Formula; Space group; Method; Result
Na2TiF6; P321; G0W0@r2SCAN; "calculated G0W0+SOC direct band gap 9.83 eV; calculated difference between the direct and fundamental band gaps (G0W0+SOC) 0.00 eV"
Zr(SeO3)2; P2_1; G0W0@r2SCAN (with r2SCAN's spin-orbit coupling added); "calculated G0W0+SOC direct band gap 6.69 eV; calculated difference between the direct and fundamental band gaps (G0W0+SOC) 0.07 eV"
LiAsTe2; Fd-3m; G0W0@r2SCAN (with r2SCAN's spin-orbit coupling added); "calculated G0W0+SOC direct band gap 1.51 eV; calculated difference between the direct and fundamental band gaps (G0W0+SOC) 0.33 eV"
Ca3AsH3; Pm-3m; G0W0@r2SCAN (with r2SCAN's spin-orbit coupling added); "calculated G0W0+SOC direct band gap 5.02 eV; calculated difference between the direct and fundamental band gaps (G0W0+SOC) 0.74 eV"
BaMgBiH; P3m1; G0W0@r2SCAN (with r2SCAN's spin-orbit coupling added); "calculated G0W0+SOC direct band gap 2.18 eV; calculated difference between the direct and fundamental band gaps (G0W0+SOC) 0.24 eV"
Te2O3F2; Pmn2_1; G0W0@r2SCAN (with r2SCAN's spin-orbit coupling added); "calculated G0W0+SOC direct band gap 5.93 eV; calculated difference between the direct and fundamental band gaps (G0W0+SOC) 0.14 eV"
Ba2AsCl; I41/amd; G0W0@r2SCAN (with r2SCAN's spin-orbit coupling added); "calculated G0W0+SOC direct band gap 1.53 eV; calculated difference between the direct and fundamental band gaps (G0W0+SOC) 0.04 eV"
Li3AuS2; Ibam; G0W0@r2SCAN (with r2SCAN's spin-orbit coupling added); "calculated G0W0+SOC direct band gap 3.11 eV; calculated difference between the direct and fundamental band gaps (G0W0+SOC) 0.00 eV"
CsBiS2; R-3m; G0W0@r2SCAN (with r2SCAN's spin-orbit coupling added); "calculated G0W0+SOC direct band gap 2.07 eV; calculated difference between the direct and fundamental band gaps (G0W0+SOC) 0.39 eV"
PbSeO3; R3m; G0W0@r2SCAN (with r2SCAN's spin-orbit coupling added); "calculated G0W0+SOC direct band gap 3.83 eV; calculated difference between the direct and fundamental band gaps (G0W0+SOC) 0.00 eV"
galena (PbS); Fm-3m; G0W0@r2SCAN (with r2SCAN's spin-orbit coupling added); calculated G0W0+SOC direct band gap 0.50 eV
KMgSb; P4/nmm; G0W0@r2SCAN (with r2SCAN's spin-orbit coupling added); "calculated G0W0+SOC direct band gap 2.29 eV; calculated difference between the direct and fundamental band gaps (G0W0+SOC) 0.01 eV"
KNa5Te3; I-4m2; G0W0@r2SCAN (with r2SCAN's spin-orbit coupling added); "calculated G0W0+SOC direct band gap 3.70 eV; calculated difference between the direct and fundamental band gaps (G0W0+SOC) 0.00 eV"
NbNS; Pmmn; G0W0@r2SCAN (with r2SCAN's spin-orbit coupling added); "calculated G0W0+SOC direct band gap 1.01 eV; calculated difference between the direct and fundamental band gaps (G0W0+SOC) 0.00 eV"
TeO2; P3_121; G0W0@r2SCAN (with r2SCAN's spin-orbit coupling added); "calculated G0W0+SOC direct band gap 4.24 eV; calculated difference between the direct and fundamental band gaps (G0W0+SOC) 0.13 eV"
Ga2SiHSe2; P-3m1; G0W0@r2SCAN (with r2SCAN's spin-orbit coupling added); "calculated G0W0+SOC direct band gap 2.10 eV; calculated difference between the direct and fundamental band gaps (G0W0+SOC) 0.00 eV"
Li2CN2; I4/mmm; G0W0@r2SCAN; "calculated G0W0+SOC direct band gap 6.39 eV; calculated difference between the direct and fundamental band gaps (G0W0+SOC) 0.00 eV"
Y2Te5O13; P-1; G0W0@r2SCAN (with r2SCAN's spin-orbit coupling added); "calculated G0W0+SOC direct band gap 4.92 eV; calculated difference between the direct and fundamental band gaps (G0W0+SOC) 0.08 eV"
PbFCl-type CaHCl; -; G0W0@r2SCAN; "calculated G0W0+SOC direct band gap 6.45 eV; calculated difference between the direct and fundamental band gaps (G0W0+SOC) 0.00 eV"
MgPH; C2; G0W0@r2SCAN; "calculated G0W0+SOC direct band gap 3.90 eV; calculated difference between the direct and fundamental band gaps (G0W0+SOC) 0.44 eV"
LiSbP2Se6; P2_1; G0W0@r2SCAN (with r2SCAN's spin-orbit coupling added); "calculated G0W0+SOC direct band gap 2.51 eV; calculated difference between the direct and fundamental band gaps (G0W0+SOC) 0.13 eV"
RbLiHfSe3; Cmcm; G0W0@r2SCAN (with r2SCAN's spin-orbit coupling added); "calculated G0W0+SOC direct band gap 2.40 eV; calculated difference between the direct and fundamental band gaps (G0W0+SOC) 0.11 eV"
α-Cs3Sb2Cl9; P-3m1; G0W0@r2SCAN (with r2SCAN's spin-orbit coupling added); "calculated G0W0+SOC direct band gap 3.80 eV; calculated difference between the direct and fundamental band gaps (G0W0+SOC) 0.17 eV"
wurtzite MgTe; -; G0W0@r2SCAN (with r2SCAN's spin-orbit coupling added); "calculated G0W0+SOC direct band gap 3.88 eV; calculated difference between the direct and fundamental band gaps (G0W0+SOC) 0.00 eV"